{"formula": "AuCuCs2Cl6", "sg": "I4/mmm", "case": "(100)-oriented surface, d_slab = 10.7 Å", "xc": "PBEsol", "ionisation energy [eV]": 5.82}
{"formula": "Ru2Si", "sg": "C2/m", "case": "(001)-oriented surface, d_slab = 21.7 Å", "xc": "r2SCAN+rVV10", "vacuum work function [eV]": 4.69}
{"formula": "GaYLa2N", "sg": "P4/mmm", "case": "Y_i^{0} defect, 30-atom simulation cell", "xc": "r2SCAN+SOC", "density of states N(E) averaged over approximately E_F ± 0.4 eV [states/eV per atom]": 0.509}
{"formula": "SnAt2", "sg": "P63mc", "case": "2D sheet, 1 layer thick", "xc": "LDA", "EA [eV]": 4.24}
{"formula": "InCu2", "sg": "Fd-3m", "case": "Ga_In defect, 1 out of 8", "xc": "r2SCAN+SOC", "remark": "doubtful", "density of states N(E) averaged over approximately E_F ± 0.4 eV [states/eV per atom]": 0.268}
{"formula": "Cd3Mg2Se5", "sg": "Cm", "case": "Bi_Se defect (site 1 of 5), 1 out of 15", "xc": "HSE06", "remark": "doubtful: a hybrid seldom loses a moment, so this one has probably kept a false state from its start", "computed largest spacing between adjacent energy levels near the Fermi level [eV]": 1.043, "computed HOMO-LUMO energy gap ΔE_HL [eV]": 0.000, "total spin moment m_s of the cell [μB]": 0.000, "largest single-site spin moment (m_max) [μB]": 0.000}
{"formula": "Fe2Cs2IBr5", "sg": "Cm", "xc": "PBEsol", "polycrystalline transverse sound velocity [km/s]": 1.034, "Debye temperature derived from elastic moduli [K]": 104.9}
{"formula": "CuCo2Sc4", "sg": "R-3m", "case": "(0001)-oriented surface, d_slab = 21.1 Å", "xc": "r2SCAN", "E_surf [J m-2]": 1.12}